First-principles data

crystal	symmetry	method	remark	result
Fe₈PtTa₃	#160	r2SCAN	-	magnetic moment 1.38 μ_B/atom
C₄H₁₀N₂O₁₀Zn	#15	r²SCAN+rVV10	-	H–O nearest-neighbor distance 0.98 Å; H–C nearest-neighbor distance 1.09 Å; N–O nearest-neighbor distance 1.23 Å; Zn–O nearest-neighbor distance 2.10 Å
Bi₃Cl₇S	#156	r²SCAN+rVV10 shifted to the HSE06 gap	-	direct-transition absorption onset at α = 1 × 10⁴ cm⁻¹ 3.67 eV; calculated absorption onset relative to the band gap 0.33 eV; direct-transition absorption onset at α = 10 × 10⁴ cm⁻¹ 4.15 eV; direct contribution to the absorption coefficient at 589 nm 0.00 per μm; photovoltaic efficiency limit of a 0.5 μm film from direct optical transitions 0.6 %
crednerite (CuMnO₂)	-	r²SCAN+U	-	hole effective mass along the b axis 1.2 m_0; effective hole mass along a direction tilted 26° from the normal to the a–b plane 2.9 m_0; hole eff. mass (26° from a) 5.4 m_0
Cs2NdNpO6	Fm-3m	r2SCAN	4f levels left out	energy above the ground-state hull 54 meV atom⁻¹; crystal density 7.01 g/cm³
CrLiS₂	#164	r2SCAN	-	average spin moment per Cr atom including induced moments 3 Bohr magnetons
La4SiAsS2	P2/m	r²SCAN+rVV10	-	interband ε_2 at 0.5 eV 1.6; interband ε_2 at 0.75 eV 1.8; interband ε_2 at 1 eV 4.3; interband ε_2 at 1.25 eV 7.4; interband ε_2 at 1.5 eV 7.6; interband ε_2 at 2 eV 5.7
ClCuNbO₃	#2	r2SCAN	-	Nb–O nearest-neighbor distance 1.77 Å; Cu–O nearest-neighbor distance 1.90 Å; Cu–Cl nearest-neighbor distance 2.27 Å
GeSe₄Sn₃	#13	r²SCAN+rVV10	-	average Bader volume of Sn 23.6 Å³; average Bader volume of Ge 19.8 Å³; average Bader volume of Se 29.6 Å³
Cl₆HgInV	#5	r²SCAN+U+rVV10	-	cell volume per atom 31.7 Å^3/atom
CdCeNi₄	#216	r2SCAN	-	interband ε_2 at 3 eV 14; interband ε_2 at 5 eV 10
F₆MnNaRb₂	#139	r²SCAN+U	-	elastic tensor component C11 82.1 GPa; elastic tensor component C12 30.8 GPa; elastic tensor component C13 26.6 GPa; elastic tensor component C33 87.8 GPa; elastic tensor component C44 26.3 GPa; elastic tensor component C66 24.5 GPa